Simulation summary

Formula	Space group	Functional	net spin moment [μ_B/atom]
ZnAg2SiTe4	No. 82	DFT-r2SCAN	0.00
In4AlN5	I-4	DFT-r2SCAN	0.00